Simulation summary

DFT (PBEsol) predicts that C diffusion along the coincidence interface of Ir(111) with N-terminated WC-type TaN(0001) (surface cell ratio 16:13, misorientation 13.9°, ε1 = 2.7% and ε2 = 2.7% in TaN) (remark: the same calculation in r2SCAN missed its lab check; an idealized interface) has an energy of substitutional C above the most favourable C configuration there of 0.00 eV and an energy of C in the interstitial position above its ground-state configuration there of 0.26 eV.
RPBE predicts that C diffusion along the Σ7(321)[-111] STGB in fcc Au (remark: the same calculation in r2SCAN missed its lab check) has an energy of substitutional C above the most favourable C configuration there of 0.28 eV and an energy of C in the interstitial position above its ground-state configuration there of 0.00 eV.
rev-vdW-DF2 predicts that C diffusion along the coincidence interface of Rh(111) with two sheets of graphene (13:16 surface unit cell match, twist angle 13.9°, graphene strain -1.6% and -1.6%) (remark: the same calculation in r2SCAN missed its lab check; an idealized interface) has an energy of substitutional C above the most favourable C configuration there of 1.02 eV and an energy of C in the interstitial position above its ground-state configuration there of 0.00 eV.